Relaxed structures from a DFT study of Cu on Zn's site next to N on O's site in ZnO (P63mc)

They can include metastable forms and reference structures, such as a clean host or a free molecule. Learned potentials proposed many of the starting structures, and made any amorphous part.

A periodic cell (CuNO149Zn149, charge +2, net moment 2 μB), relaxed in r2SCAN:
300
Lattice="16.1778 0 0 -8.0889 14.0103 0 0 0 15.6339" pbc="T T T"
Zn 8.073 4.63 -0.001
Zn -3.204 7.453 0.016
Zn -3.209 13.109 -0.001
Zn 9.735 7.218 0.078
Zn -4.619 10.377 0.078
N 8.96 9.771 0.644
O 0.006 1.847 1.977
O 3.261 1.871 1.965
O 6.477 1.864 1.968
O 9.701 1.869 1.969
O 12.922 1.874 1.967
O 4.864 4.647 1.965
O 11.333 4.649 1.973
O -1.609 4.657 1.973
O 1.628 4.664 1.972
O 8.089 4.66 1.975
O 6.488 7.441 1.981
O 9.747 7.371 2.021
O -3.214 7.46 1.989
O 0.015 7.47 1.973
O 3.257 7.477 1.977
O -4.746 10.289 2.021
O -1.595 10.277 1.973
O 1.602 10.288 1.967
O 4.826 10.292 1.977
O -6.436 13.077 1.981
O -3.227 13.081 1.975
O -0.004 13.081 1.969
O 3.23 13.079 1.972
O 6.442 13.091 1.977
Zn 9.844 9.261 2.504
Zn 4.872 0.936 2.612
Zn 8.089 0.933 2.605
Zn 11.307 0.939 2.606
Zn 1.659 0.988 2.609
Zn 14.528 1.001 2.614
Zn 0.011 3.733 2.599
Zn 3.241 3.733 2.605
Zn 6.479 3.718 2.612
Zn 9.71 3.728 2.609
Zn 12.952 3.736 2.614
Zn -1.587 6.52 2.61
Zn 1.626 6.53 2.599
Zn 4.827 6.475 2.609
Zn 0.005 9.331 2.614
Zn 3.161 9.334 2.614
Zn -1.609 12.143 2.609
Zn 1.605 12.154 2.606
Zn 4.821 12.161 2.636
Zn 8.099 6.496 2.654
Zn 11.394 6.482 2.657
Zn 6.109 9.129 2.733
Zn -3.153 9.307 2.657
Zn -4.812 12.155 2.654
Zn 8.09 12.561 2.733
O 9.68 9.355 4.448
O 1.616 0.919 4.578
O 4.852 0.928 4.585
O 8.089 0.934 4.58
O 11.326 0.935 4.579
O 14.563 0.923 4.581
O 0.005 3.728 4.574
O 3.24 3.733 4.578
O 6.475 3.739 4.585
O 9.71 3.741 4.583
O 12.945 3.735 4.587
O -1.609 6.533 4.584
O 1.627 6.537 4.574
O 4.866 6.547 4.578
O 8.09 6.545 4.612
O 11.334 6.542 4.617
O -3.235 9.33 4.617
O 0.002 9.338 4.587
O 3.246 9.343 4.581
O 6.467 9.342 4.588
O -4.859 12.138 4.612
O -1.621 12.136 4.583
O 1.618 12.14 4.579
O 4.854 12.142 4.598
O 8.085 12.145 4.588
Zn 0.003 1.87 5.216
Zn 3.24 1.868 5.216
Zn 6.472 1.867 5.214
Zn 9.704 1.869 5.21
Zn 12.938 1.87 5.219
Zn -1.609 4.664 5.214
Zn 1.62 4.669 5.208
Zn 4.855 4.666 5.216
Zn 8.094 4.661 5.228
Zn 11.327 4.663 5.231
Zn -3.214 7.459 5.245
Zn 0.009 7.467 5.214
Zn 3.235 7.468 5.216
Zn 9.714 7.491 5.203
Zn -4.866 10.258 5.203
Zn -1.61 10.276 5.231
Zn 1.614 10.277 5.219
Zn 8.103 10.266 5.209
Zn -3.225 13.076 5.228
Zn -0.002 13.077 5.21
Zn 3.22 13.085 5.219
Zn 6.475 7.447 5.265
Zn 4.829 10.292 5.261
Zn -6.447 13.085 5.265
Zn 6.443 13.087 5.261
O 0 1.864 7.186
O 3.232 1.865 7.186
O 6.468 1.87 7.188
O 9.705 1.87 7.184
O 12.942 1.868 7.189
O -1.616 4.668 7.186
O 1.619 4.669 7.181
O 4.854 4.674 7.186
O 8.089 4.678 7.199
O 11.321 4.676 7.202
O -3.236 7.472 7.214
O 0.002 7.471 7.186
O 3.238 7.474 7.186
O 6.473 7.481 7.22
O 9.704 7.498 7.179
O -4.877 10.264 7.179
O -1.625 10.274 7.202
O 1.617 10.274 7.189
O 4.856 10.275 7.216
O 8.091 10.273 7.175
O -6.478 13.07 7.22
O -3.243 13.072 7.199
O -0.003 13.077 7.184
O 3.233 13.078 7.19
O 6.471 13.073 7.216
Zn 1.617 0.942 7.827
Zn 4.852 0.935 7.817
Zn 8.087 0.935 7.812
Zn 11.319 0.939 7.817
Zn 14.559 0.946 7.827
Zn 0.003 3.737 7.814
Zn 3.235 3.736 7.812
Zn 6.469 3.736 7.817
Zn 9.705 3.732 7.821
Zn 12.944 3.739 7.817
Zn -1.611 6.534 7.82
Zn 1.618 6.535 7.814
Zn 4.846 6.534 7.827
Zn 8.102 6.54 7.829
Zn 11.316 6.544 7.822
Zn -3.246 9.344 7.822
Zn -0.003 9.337 7.817
Zn 3.225 9.335 7.827
Zn 6.474 9.347 7.845
Zn -4.849 12.13 7.829
Zn -1.616 12.145 7.821
Zn 1.611 12.144 7.817
Zn 8.084 12.136 7.845
Zn 4.839 12.151 7.837
Zn 9.699 9.344 7.862
O 1.615 0.938 9.799
O 4.849 0.934 9.792
O 8.086 0.935 9.787
O 11.319 0.938 9.791
O 14.557 0.944 9.799
O 0 3.737 9.789
O 3.233 3.737 9.787
O 6.469 3.74 9.792
O 9.703 3.738 9.796
O 12.94 3.743 9.792
O -1.619 6.538 9.794
O 1.617 6.537 9.789
O 4.849 6.539 9.799
O 8.096 6.545 9.809
O 11.31 6.549 9.805
O -3.252 9.347 9.805
O -0.007 9.338 9.792
O 3.225 9.338 9.799
O 6.467 9.347 9.824
O 9.69 9.349 9.848
O -4.856 12.133 9.809
O -1.622 12.144 9.796
O 1.612 12.144 9.791
O 4.843 12.148 9.807
O 8.081 12.142 9.824
Zn -0.001 1.876 10.423
Zn 3.236 1.874 10.417
Zn 6.47 1.868 10.41
Zn 9.7 1.869 10.417
Zn 12.932 1.876 10.414
Zn -1.616 4.67 10.416
Zn 1.616 4.671 10.415
Zn 4.849 4.666 10.417
Zn 8.086 4.665 10.418
Zn 11.321 4.67 10.412
Zn -3.232 7.47 10.41
Zn 0.001 7.47 10.416
Zn 3.227 7.469 10.423
Zn 6.464 7.462 10.416
Zn 9.704 7.466 10.448
Zn -4.849 10.279 10.448
Zn -1.619 10.277 10.412
Zn 1.605 10.278 10.414
Zn 4.829 10.281 10.419
Zn -6.466 13.087 10.416
Zn -3.233 13.081 10.418
Zn -0.004 13.081 10.417
Zn 3.219 13.085 10.422
Zn 6.453 13.093 10.419
Zn 8.066 10.287 10.453
O -0.001 1.87 12.401
O 3.237 1.87 12.394
O 6.471 1.868 12.388
O 9.699 1.873 12.395
O 12.927 1.878 12.392
O -1.617 4.671 12.393
O 1.616 4.671 12.392
O 4.852 4.667 12.394
O 8.088 4.672 12.399
O 11.316 4.676 12.393
O -3.234 7.471 12.393
O 0 7.47 12.393
O 3.233 7.472 12.401
O 6.467 7.459 12.4
O -1.628 10.278 12.393
O 1.601 10.282 12.392
O 4.822 10.287 12.401
O -6.462 13.086 12.4
O -3.237 13.075 12.399
O -0.009 13.08 12.395
O 3.22 13.085 12.4
O 6.445 13.097 12.401
O 9.701 7.494 12.461
O -4.875 10.268 12.461
O 8.056 10.293 12.473
Zn 9.673 9.359 12.937
Zn 4.856 0.94 13.01
Zn 8.085 0.936 13.016
Zn 11.314 0.943 13.017
Zn 1.621 0.953 13.024
Zn 14.546 0.964 13.014
Zn 0 3.742 13.021
Zn 3.232 3.738 13.014
Zn 6.467 3.73 13.01
Zn 9.706 3.734 13.019
Zn 12.941 3.745 13.008
Zn -1.612 6.534 13.019
Zn 1.613 6.534 13.021
Zn 4.838 6.525 13.024
Zn 8.074 6.522 13.026
Zn 11.343 6.53 13.016
Zn -3.219 9.327 13.016
Zn -0.009 9.336 13.008
Zn 3.203 9.337 13.014
Zn 6.404 9.313 12.99
Zn -1.617 12.144 13.019
Zn 1.604 12.146 13.017
Zn -4.847 12.163 13.026
Zn 4.83 12.156 13.016
Zn 8.079 12.213 12.99
O 4.857 0.942 14.991
O 8.086 0.936 14.996
O 11.315 0.942 14.999
O 1.628 0.95 15.006
O 14.542 0.992 14.997
O 0.007 3.738 15.001
O 3.233 3.737 14.993
O 6.466 3.729 14.991
O 9.708 3.743 15.002
O 12.953 3.747 14.987
O -1.606 6.531 14.999
O 1.619 6.531 15.001
O 4.844 6.521 15.006
O 8.082 6.526 15.013
O 11.366 6.516 14.998
O -3.196 9.315 14.998
O -0.004 9.325 14.987
O 3.176 9.326 14.997
O 6.302 9.271 14.987
O -1.624 12.137 15.002
O 1.606 12.146 14.999
O -4.846 12.154 15.013
O 4.837 12.152 15.009
O 8.064 12.323 14.987
O 9.795 9.289 15.312
Cu 7.548 10.586 15.385
Zn 0.007 1.88 15.623
Zn 3.249 1.881 15.618
Zn 6.473 1.866 15.626
Zn 9.695 1.871 15.626
Zn 12.914 1.897 15.621
Zn 11.342 4.635 15.632
Zn -1.607 4.667 15.626
Zn 1.621 4.668 15.625
Zn 4.849 4.651 15.618
Zn 6.458 7.43 15.632
Zn 0.008 7.464 15.626
Zn 3.229 7.46 15.623
Zn -1.579 10.276 15.632
Zn 1.579 10.284 15.621
Zn 4.729 10.292 15.627
Zn -6.441 13.108 15.632
Zn -0.008 13.085 15.626
Zn 3.203 13.095 15.627
Zn 6.393 13.174 15.627

A periodic cell (CuNO149Zn149, net moment 2 μB), relaxed in r2SCAN:
300
Lattice="16.1778 0 0 -8.0889 14.0103 0 0 0 15.6339" pbc="T T T"
Zn 3.232 1.867 -0.001
Zn -1.618 4.67 -0.001
Zn 1.618 4.671 -0.001
Zn 4.853 4.67 -0.002
Zn 0 7.473 -0.001
Zn -4.858 10.272 0.002
Zn -1.621 10.273 -0.001
Zn -6.475 13.074 0.002
Zn -3.242 13.073 -0.001
O -0.001 1.868 1.976
O 3.23 1.866 1.978
O 6.465 1.865 1.977
O 9.702 1.866 1.977
O 12.939 1.867 1.974
O -1.618 4.67 1.977
O 1.618 4.671 1.978
O 4.852 4.672 1.978
O 8.086 4.668 1.975
O 11.322 4.668 1.974
O -3.237 7.472 1.976
O 0.001 7.473 1.978
O 3.238 7.474 1.977
O 6.473 7.476 1.978
O 9.705 7.473 1.976
O -4.863 10.269 1.981
O -1.623 10.272 1.978
O 1.618 10.273 1.978
O 4.858 10.275 1.978
O 8.094 10.278 1.966
O -6.481 13.071 1.981
O -3.246 13.071 1.978
O -0.007 13.074 1.977
O 3.232 13.075 1.975
O 6.47 13.075 1.976
Zn 1.613 0.93 2.607
Zn 4.847 0.929 2.605
Zn 8.084 0.932 2.604
Zn 11.322 0.934 2.603
Zn 14.558 0.935 2.602
Zn -0.001 3.736 2.603
Zn 3.234 3.734 2.604
Zn 6.469 3.733 2.603
Zn 9.705 3.734 2.603
Zn 12.941 3.736 2.602
Zn -1.619 6.538 2.603
Zn 1.618 6.539 2.603
Zn 4.855 6.539 2.602
Zn 8.091 6.535 2.604
Zn 11.323 6.537 2.602
Zn -3.242 9.339 2.607
Zn -0.003 9.341 2.604
Zn 3.237 9.342 2.602
Zn 6.482 9.347 2.585
Zn 9.698 9.337 2.619
Zn -4.863 12.137 2.611
Zn -1.625 12.14 2.605
Zn 1.613 12.143 2.603
Zn 4.851 12.146 2.604
Zn 8.081 12.137 2.619
O 1.612 0.926 4.586
O 4.845 0.927 4.583
O 8.082 0.931 4.583
O 11.32 0.934 4.581
O 14.554 0.944 4.579
O 0.002 3.739 4.582
O 3.237 3.736 4.583
O 6.466 3.731 4.582
O 9.704 3.733 4.581
O 12.943 3.737 4.579
O -1.615 6.54 4.582
O 1.623 6.542 4.582
O 4.863 6.548 4.583
O 8.087 6.53 4.582
O 11.329 6.529 4.579
O -3.246 9.339 4.586
O 0.001 9.342 4.583
O 3.248 9.344 4.583
O 9.692 9.315 4.593
O 6.496 9.355 4.571
O -4.873 12.132 4.59
O -1.629 12.139 4.583
O 1.611 12.141 4.582
O 4.845 12.145 4.582
O 8.059 12.143 4.593
Zn -0.004 1.87 5.21
Zn 3.228 1.865 5.21
Zn 6.462 1.862 5.21
Zn 9.7 1.865 5.21
Zn 12.937 1.871 5.21
Zn -1.618 4.671 5.209
Zn 1.619 4.672 5.209
Zn 4.854 4.674 5.208
Zn 8.085 4.662 5.211
Zn 11.324 4.664 5.21
Zn -3.237 7.469 5.21
Zn 0.002 7.473 5.209
Zn 3.238 7.474 5.21
Zn 6.482 7.476 5.209
Zn 9.709 7.454 5.217
Zn -4.875 10.261 5.219
Zn -1.624 10.27 5.21
Zn 1.621 10.274 5.208
Zn 4.861 10.283 5.209
Zn -6.495 13.065 5.219
Zn -3.252 13.067 5.211
Zn -0.01 13.072 5.21
Zn 3.226 13.078 5.211
Zn 6.456 13.089 5.217
Cu 8.058 10.257 5.279
N 8.12 10.292 7.119
O 0 1.881 7.188
O 3.234 1.872 7.188
O 6.463 1.863 7.188
O 9.7 1.865 7.188
O 12.933 1.876 7.187
O -1.615 4.672 7.188
O 1.623 4.676 7.188
O 4.855 4.676 7.187
O 8.084 4.665 7.188
O 11.326 4.659 7.187
O 9.729 7.434 7.192
O -3.225 7.466 7.188
O 0.007 7.474 7.188
O 3.242 7.476 7.187
O 6.475 7.48 7.185
O -4.848 10.259 7.195
O -1.615 10.271 7.188
O 1.623 10.274 7.187
O 4.862 10.274 7.185
O -6.482 13.09 7.195
O -3.249 13.069 7.189
O -0.008 13.073 7.188
O 3.228 13.076 7.188
O 6.448 13.116 7.192
Zn 1.613 0.942 7.818
Zn 4.845 0.927 7.815
Zn 8.083 0.931 7.815
Zn 11.321 0.935 7.815
Zn 14.556 0.959 7.823
Zn 0.005 3.745 7.817
Zn 3.239 3.739 7.815
Zn 6.468 3.731 7.815
Zn 9.705 3.734 7.815
Zn 12.946 3.739 7.819
Zn -1.608 6.539 7.817
Zn 1.625 6.543 7.817
Zn 4.859 6.543 7.815
Zn 8.093 6.536 7.811
Zn 11.344 6.523 7.823
Zn -3.231 9.333 7.818
Zn 0.004 9.342 7.815
Zn 3.242 9.344 7.815
Zn 9.678 9.322 7.777
Zn 6.505 9.361 7.801
Zn -4.873 12.131 7.809
Zn -1.628 12.14 7.815
Zn 1.612 12.143 7.815
Zn 4.853 12.148 7.811
Zn 8.058 12.127 7.777
O 1.617 0.941 9.796
O 4.85 0.932 9.793
O 8.086 0.933 9.794
O 11.323 0.935 9.794
O 14.559 0.944 9.8
O 0.003 3.741 9.796
O 3.238 3.739 9.794
O 6.47 3.734 9.794
O 9.706 3.735 9.794
O 12.944 3.738 9.797
O -1.612 6.539 9.796
O 1.623 6.542 9.795
O 4.858 6.542 9.793
O 8.089 6.536 9.791
O 11.332 6.533 9.8
O -3.23 9.337 9.796
O 0.004 9.342 9.794
O 3.24 9.343 9.793
O 6.477 9.344 9.777
O 9.711 9.333 9.773
O -4.858 12.14 9.789
O -1.621 12.141 9.793
O 1.615 12.143 9.794
O 4.851 12.144 9.791
O 8.084 12.15 9.773
Zn 0.001 1.874 10.425
Zn 3.236 1.871 10.422
Zn 6.467 1.866 10.421
Zn 9.703 1.867 10.42
Zn 12.938 1.87 10.425
Zn -1.616 4.672 10.424
Zn 1.621 4.673 10.423
Zn 4.855 4.673 10.421
Zn 8.088 4.669 10.42
Zn 11.324 4.666 10.425
Zn -3.231 7.471 10.425
Zn 0.004 7.474 10.423
Zn 3.24 7.475 10.422
Zn 6.477 7.477 10.415
Zn 9.711 7.471 10.411
Zn -4.855 10.27 10.407
Zn -1.616 10.274 10.422
Zn 1.621 10.275 10.421
Zn 4.86 10.278 10.415
Zn 8.101 10.282 10.404
Zn -6.476 13.078 10.407
Zn -3.242 13.073 10.419
Zn -0.004 13.075 10.421
Zn 3.234 13.077 10.419
Zn 6.471 13.081 10.411
O 0 1.87 12.403
O 3.235 1.869 12.401
O 6.468 1.867 12.4
O 9.704 1.867 12.399
O 12.94 1.868 12.403
O -1.617 4.671 12.402
O 1.619 4.672 12.401
O 4.854 4.672 12.4
O 8.087 4.67 12.399
O 11.323 4.669 12.403
O -3.234 7.472 12.403
O 0.002 7.473 12.401
O 3.238 7.474 12.4
O 6.473 7.476 12.394
O 9.707 7.471 12.392
O -4.854 10.274 12.389
O -1.617 10.274 12.401
O 1.619 10.274 12.4
O 4.857 10.275 12.394
O 8.091 10.276 12.385
O -6.473 13.077 12.389
O -3.239 13.075 12.399
O -0.003 13.075 12.4
O 3.234 13.076 12.399
O 6.47 13.078 12.392
Zn 1.618 0.931 13.025
Zn 4.851 0.932 13.027
Zn 8.086 0.933 13.026
Zn 11.322 0.934 13.026
Zn 14.559 0.934 13.024
Zn 0.002 3.738 13.028
Zn 3.237 3.737 13.028
Zn 6.47 3.735 13.026
Zn 9.705 3.735 13.026
Zn 12.943 3.737 13.028
Zn -1.616 6.539 13.028
Zn 1.62 6.54 13.028
Zn 4.857 6.541 13.026
Zn 8.09 6.539 13.022
Zn 11.324 6.539 13.024
Zn -3.238 9.342 13.025
Zn 0.001 9.342 13.028
Zn 3.239 9.343 13.026
Zn 6.476 9.344 13.022
Zn 9.707 9.34 13.017
Zn -4.859 12.14 13.022
Zn -1.622 12.142 13.027
Zn 1.616 12.143 13.026
Zn 4.854 12.144 13.022
Zn 8.088 12.144 13.017
O 1.616 0.931 15.005
O 4.85 0.931 15.006
O 8.086 0.933 15.005
O 11.322 0.934 15.005
O 14.559 0.933 15.004
O 0 3.737 15.007
O 3.235 3.735 15.007
O 6.469 3.735 15.005
O 9.705 3.735 15.005
O 12.942 3.736 15.006
O -1.617 6.539 15.007
O 1.619 6.539 15.006
O 4.855 6.539 15.005
O 8.089 6.538 15.002
O 11.323 6.538 15.004
O -3.239 9.341 15.005
O -0.001 9.341 15.007
O 3.237 9.342 15.005
O 6.472 9.342 15.002
O 9.706 9.339 14.996
O -4.86 12.139 15.003
O -1.622 12.141 15.006
O 1.615 12.142 15.005
O 4.853 12.143 15.002
O 8.087 12.144 14.996
Zn -0.001 1.867 15.631
Zn 6.467 1.866 15.632
Zn 9.704 1.867 15.632
Zn 12.941 1.867 15.63
Zn 8.088 4.67 15.63
Zn 11.323 4.67 15.63
Zn -3.237 7.473 15.631
Zn 3.237 7.473 15.632
Zn 6.473 7.473 15.63
Zn 9.706 7.473 15.631
Zn 1.617 10.275 15.632
Zn 4.855 10.276 15.63
Zn 8.093 10.277 15.623
Zn -0.004 13.075 15.632
Zn 3.234 13.076 15.63
Zn 6.471 13.076 15.631

A periodic cell (CuNO149Zn149, charge -1, net moment 1 μB), relaxed in r2SCAN:
300
Lattice="16.1778 0 0 -8.0889 14.0103 0 0 0 15.6339" pbc="T T T"
Zn 3.233 1.866 -0.001
Zn 6.47 1.869 0.001
Zn 9.707 1.869 0.001
Zn 12.944 1.866 -0.001
Zn -1.619 4.67 0.002
Zn 1.618 4.67 0.002
Zn 4.854 4.673 -0.001
Zn 11.323 4.673 -0.001
Zn -0.001 7.473 0.002
Zn -1.621 10.274 -0.001
Zn 1.62 10.274 -0.001
Zn -0.001 13.075 0.001
O 8.088 10.274 1.946
O -0.001 1.866 1.973
O 3.234 1.867 1.975
O 6.47 1.868 1.979
O 9.706 1.868 1.979
O 12.942 1.867 1.975
O -1.618 4.67 1.979
O 1.617 4.67 1.979
O 4.853 4.671 1.975
O 8.088 4.672 1.975
O 11.323 4.671 1.975
O -3.238 7.473 1.973
O -0.001 7.472 1.979
O 3.237 7.473 1.973
O 6.472 7.47 1.954
O 9.704 7.47 1.954
O -4.853 10.277 1.955
O -1.619 10.274 1.975
O 1.618 10.274 1.975
O 4.852 10.277 1.954
O -6.469 13.076 1.954
O -3.238 13.076 1.975
O -0.001 13.076 1.979
O 3.236 13.076 1.975
O 6.468 13.076 1.954
Zn 1.616 0.924 2.606
Zn 4.85 0.932 2.607
Zn 8.088 0.934 2.607
Zn 11.326 0.932 2.607
Zn 14.561 0.924 2.606
Zn -0.001 3.732 2.607
Zn 3.237 3.735 2.606
Zn 6.471 3.74 2.607
Zn 9.705 3.739 2.607
Zn 12.94 3.735 2.606
Zn -1.622 6.54 2.607
Zn 1.621 6.54 2.607
Zn 4.861 6.545 2.606
Zn 8.088 6.547 2.604
Zn 11.316 6.545 2.606
Zn -3.246 9.344 2.606
Zn -0.001 9.342 2.606
Zn 3.244 9.344 2.606
Zn 6.474 9.343 2.599
Zn 9.702 9.343 2.599
Zn -4.862 12.138 2.605
Zn -1.622 12.141 2.607
Zn 1.62 12.141 2.607
Zn 4.86 12.138 2.604
Zn 8.088 12.138 2.599
O 6.424 9.314 4.547
O 9.752 9.314 4.548
O 8.088 12.196 4.548
O 1.623 0.941 4.578
O 4.855 0.934 4.583
O 8.088 0.934 4.584
O 11.321 0.934 4.583
O 14.554 0.941 4.578
O -0.001 3.736 4.583
O 3.236 3.736 4.582
O 6.472 3.734 4.583
O 9.704 3.735 4.583
O 12.941 3.736 4.582
O -1.618 6.538 4.583
O 1.617 6.538 4.583
O 4.85 6.53 4.578
O 8.088 6.537 4.578
O 11.327 6.53 4.578
O -3.228 9.342 4.578
O -0.001 9.341 4.582
O 3.226 9.342 4.578
O -4.853 12.143 4.578
O -1.618 12.145 4.583
O 1.616 12.145 4.583
O 4.851 12.143 4.578
Zn -0.001 1.86 5.207
Zn 3.234 1.866 5.212
Zn 6.47 1.868 5.213
Zn 9.706 1.869 5.213
Zn 12.942 1.866 5.212
Zn -1.62 4.67 5.209
Zn 1.618 4.67 5.209
Zn 4.854 4.672 5.212
Zn 8.088 4.678 5.213
Zn 11.323 4.672 5.212
Zn -3.243 7.476 5.207
Zn -0.001 7.474 5.209
Zn 3.242 7.477 5.207
Zn 6.474 7.487 5.218
Zn 9.703 7.486 5.218
Zn -4.868 10.27 5.218
Zn -1.62 10.275 5.212
Zn 1.619 10.275 5.212
Zn 4.866 10.27 5.218
Cu 8.089 10.274 5.245
Zn -6.483 13.066 5.218
Zn -3.243 13.073 5.213
Zn -0.001 13.076 5.213
Zn 3.241 13.073 5.213
Zn 6.481 13.067 5.218
N 8.089 10.274 7.125
O -0.001 1.882 7.186
O 3.24 1.877 7.19
O 6.471 1.868 7.191
O 9.705 1.868 7.191
O 12.936 1.877 7.19
O -1.618 4.671 7.188
O 1.616 4.671 7.188
O 4.848 4.662 7.19
O 8.088 4.67 7.19
O 11.328 4.661 7.19
O 6.446 7.443 7.19
O 9.731 7.443 7.19
O -3.224 7.465 7.186
O -0.001 7.471 7.188
O 3.223 7.465 7.186
O -4.816 10.268 7.19
O -1.609 10.275 7.19
O 1.607 10.275 7.19
O 4.815 10.268 7.19
O -6.459 13.113 7.19
O -3.236 13.077 7.19
O -0.001 13.077 7.191
O 3.234 13.077 7.19
O 6.457 13.113 7.19
Zn 1.615 0.945 7.816
Zn 4.849 0.932 7.813
Zn 8.088 0.934 7.816
Zn 11.327 0.932 7.813
Zn 14.561 0.945 7.816
Zn -0.001 3.741 7.817
Zn 3.233 3.737 7.819
Zn 6.471 3.74 7.813
Zn 9.705 3.74 7.813
Zn 12.944 3.737 7.819
Zn -1.615 6.536 7.817
Zn 1.613 6.536 7.817
Zn 4.842 6.534 7.816
Zn 11.334 6.534 7.816
Zn 8.088 6.56 7.801
Zn -3.228 9.333 7.816
Zn -0.001 9.338 7.819
Zn 3.226 9.333 7.816
Zn 6.521 9.37 7.755
Zn 9.655 9.37 7.756
Zn -4.872 12.132 7.801
Zn -1.622 12.141 7.813
Zn 1.621 12.141 7.813
Zn 4.871 12.132 7.801
Zn 8.088 12.084 7.755
O 1.619 0.947 9.798
O 4.855 0.936 9.794
O 8.088 0.934 9.796
O 11.322 0.936 9.794
O 14.557 0.947 9.798
O -0.001 3.74 9.797
O 3.233 3.737 9.798
O 6.47 3.734 9.794
O 9.707 3.734 9.794
O 12.943 3.737 9.799
O -1.615 6.536 9.797
O 1.614 6.536 9.797
O 4.843 6.53 9.798
O 8.088 6.533 9.788
O 11.333 6.53 9.798
O -3.224 9.336 9.798
O -0.001 9.339 9.798
O 3.223 9.336 9.798
O 6.455 9.331 9.779
O 9.722 9.331 9.779
O -4.849 12.145 9.788
O -1.616 12.143 9.794
O 1.615 12.143 9.794
O 4.848 12.145 9.788
O 8.088 12.161 9.779
Zn -0.001 1.87 10.42
Zn 3.238 1.869 10.422
Zn 6.471 1.868 10.421
Zn 9.706 1.868 10.421
Zn 12.939 1.868 10.422
Zn -1.619 4.67 10.424
Zn 1.617 4.67 10.424
Zn 4.854 4.668 10.422
Zn 8.088 4.673 10.413
Zn 11.323 4.668 10.422
Zn -3.235 7.471 10.42
Zn -0.001 7.473 10.424
Zn 3.233 7.471 10.42
Zn 6.469 7.476 10.396
Zn 9.708 7.476 10.396
Zn -4.856 10.271 10.396
Zn -1.617 10.277 10.422
Zn 1.616 10.277 10.422
Zn 4.855 10.271 10.396
Zn 8.088 10.274 10.352
Zn -6.476 13.076 10.396
Zn -3.238 13.075 10.413
Zn -0.001 13.077 10.421
Zn 3.237 13.075 10.413
Zn 6.475 13.076 10.396
O -0.001 1.872 12.4
O 3.238 1.87 12.402
O 6.471 1.868 12.401
O 9.705 1.868 12.401
O 12.939 1.87 12.402
O -1.618 4.67 12.404
O 1.617 4.67 12.404
O 4.853 4.667 12.402
O 8.088 4.666 12.395
O 11.324 4.667 12.402
O -3.233 7.471 12.4
O -0.001 7.472 12.404
O 3.232 7.471 12.4
O 6.469 7.468 12.384
O 9.708 7.468 12.384
O -4.849 10.275 12.384
O -1.616 10.276 12.402
O 1.614 10.276 12.402
O 4.848 10.275 12.384
O 8.088 10.274 12.356
O -6.469 13.08 12.384
O -3.232 13.079 12.395
O -0.001 13.077 12.401
O 3.231 13.079 12.395
O 6.467 13.08 12.384
Zn 1.617 0.931 13.018
Zn 4.853 0.933 13.027
Zn 8.088 0.934 13.029
Zn 11.323 0.933 13.027
Zn 14.559 0.931 13.018
Zn -0.001 3.736 13.03
Zn 3.235 3.736 13.029
Zn 6.472 3.737 13.027
Zn 9.705 3.737 13.027
Zn 12.941 3.736 13.029
Zn -1.619 6.538 13.03
Zn 1.618 6.539 13.03
Zn 4.855 6.54 13.018
Zn 8.088 6.54 13.008
Zn 11.321 6.54 13.018
Zn -3.239 9.342 13.018
Zn -0.001 9.341 13.029
Zn 3.238 9.342 13.018
Zn 6.476 9.343 12.991
Zn 9.701 9.343 12.991
Zn -4.856 12.142 13.008
Zn -1.619 12.143 13.027
Zn 1.618 12.143 13.027
Zn 4.854 12.141 13.008
Zn 8.088 12.136 12.991
O 1.617 0.936 14.997
O 4.853 0.934 15.005
O 8.088 0.934 15.008
O 11.323 0.934 15.005
O 14.559 0.935 14.997
O -0.001 3.737 15.008
O 3.235 3.736 15.007
O 6.471 3.736 15.005
O 9.705 3.736 15.005
O 12.941 3.736 15.007
O -1.618 6.538 15.008
O 1.617 6.538 15.008
O 4.852 6.538 14.997
O 8.088 6.536 14.988
O 11.325 6.537 14.997
O -3.235 9.34 14.997
O -0.001 9.341 15.007
O 3.234 9.34 14.997
O 6.471 9.341 14.974
O 9.706 9.34 14.974
O -4.852 12.143 14.988
O -1.618 12.143 15.005
O 1.617 12.143 15.005
O 4.851 12.143 14.988
O 8.088 12.142 14.974
Zn -0.001 1.864 15.631
Zn 8.088 4.676 15.632
Zn -3.239 7.474 15.631
Zn 3.238 7.474 15.631
Zn 6.473 7.477 15.615
Zn 9.703 7.477 15.615
Zn -4.859 10.274 15.616
Zn 4.858 10.274 15.615
Zn 8.088 10.274 15.608
Zn -6.475 13.072 15.616
Zn -3.241 13.074 15.632
Zn 3.24 13.074 15.632
Zn 6.473 13.072 15.615
